Simulation summary

| formula | symmetry | case | functional | remark | static dielectric constant ε0 | lab value |
|---|---|---|---|---|---|---|
| Li₃Zr₃PdPt₂Ga₃ | Imm2, No. 44 | - | r2SCAN+D3(BJ)-ATM | - | 24 | - |
| Mg₂Si₂P₃Bi | C2, No. 5 | - | DFT-r2SCAN | doubtful | 12 | - |
| LaYO₃ | R3̄, No. 148 | - | DFT-PBEsol | - | 19 | LaYO3 (Pnma): static permittivity = 29 (film, La2O3 and Y2O3 combined 1:1) |
| ordered Mg₀.₄Zn₀.₆Se | I4̄m2, No. 119 | - | DFT-PBEsol | - | 9 | - |
| AgInSiTe4 | I-4 | - | DFT-PBEsol | doubtful | 15 | - |
| ordered AlP₀.₅Sb₀.₅ | Pmc2₁, No. 26 | uniaxial strain ∥ [001]: +1.2% | DFT-PBEsol | doubtful | 12 | - |
| Lu2Al2GaN5 | R-3m | -3.6% uniaxial strain along [1-100], other dimensions held | DFT-r2SCAN | - | 33 | - |
| ordered Mg₂Ta₀.₅Nb₀.₅N₃ | Cm, No. 8 | ε_biax = +0.8% in the (100) plane | DFT-PBEsol | - | 11 | - |
| ZnHfO3 | R3c | on the lattice of ZnGeO3 | r2SCAN+D3(BJ)-ATM | - | 13 | - |
| ScIn₃Se₆ | R3, No. 146 | - | DFT-PBEsol | doubtful | 26 | - |
| CdYAsSe | R3m, No. 160 | - | DFT-r2SCAN | - | 11 | - |
| ordered Cs₀.₅Rb₂.₅AuBr₂ | C2/m, No. 12 | ε_biax = -1.5% in the (001) plane | DFT-PBEsol | - | 6 | - |
| MgZn₂F₆ | P3̄1m, No. 162 | pressure: 4 GPa | DFT-PBEsol | - | 7 | - |
| Bi2SiO5 | Cmc21 | -1.5% biaxial strain in the (100) plane | DFT-PBEsol | - | 31 | unstrained Bi2SiO5 (orthorhombic, Cmc21): static permittivity = 30 |
| InNbO₄ | F4̄3m, No. 216 | - | r2SCAN+D3(BJ) | - | 4 | - |
| ordered Zn₀.₅Cd₀.₅SnO₃ | R3, No. 146 | - | r2SCAN+D3(BJ) | - | 15 | - |
| Ba₂AgAuO₄ | C2/m, No. 12 | - | DFT-r2SCAN | doubtful | 17 | - |
| Cs2Be2BrCl5 | Cm | - | DFT-PBEsol | - | 6 | - |
| zinc-blende ZnSe | F-43m | +0.75% uniaxial strain along [110] | LDA+U | - | 9 | unstrained ZnSe (F-43m): static permittivity = 8.7 |
| Mg₂CdZn₃O₆ | P3m1, No. 156 | ε_biax = -1.6% in the (101̄0) plane | DFT-r2SCAN | - | 17 | - |
| BaSr3SSe3 | Pmmm | - | DFT-PBEsol | - | 13 | - |
| Ag3VSe4 | P-43m | - | DFT-PBEsol | doubtful | 8 | - |
| Rb₂CdF₄ | I4/mmm, No. 139 | ε_biax = -0.8% in the (001) plane | DFT-r2SCAN | - | 10 | - |
| Ba₂SeS₂ | Cmc2₁, No. 36 | - | DFT-r2SCAN | - | 18 | - |